First-principles data

The band of the twist of CH2 bonded to C and Ga (mixed with the rock of CH3 bonded to C; the higher in wavenumber of 2 such; one mode per cell) at the reacting site after the step O-H* + GaEt3 → O-GaEt2* + C2H6 on hydroxylated m-HfO<sub>2</sub>(-111) (2.3 terminal OH and 2.3 μ-OH per nm²) (1.3 nm² cell) was studied in rev-vdW-DF2 (remark: such values missed their lab check in r2SCAN+rVV10; the product may have lower forms), where its harmonic wavenumber equals 1216 cm-1.
A loss peak (mostly the O-H stretch of OH bonded to Hf and Si) in the infrared difference spectrum (after less before, reacting groups only, field normal to the surface, 20 cm-1 line width) of the step Hf-O-H* + InMe3 → Hf-O-InMe2* + CH4 (earlier: HfCl4 binds at O-H and loses Cl as HCl, then H2O replaces the grafted group's Cl with OH, releasing HCl (three times)) on α-cristobalite SiO2(101) with 4.9 single silanols per nm² (1.6 nm² cell) was studied in r²SCAN+rVV10 (remark: such values missed their lab check in r2SCAN+rVV10; the product may have lower forms), where its harmonic wavenumber equals 3693 cm-1.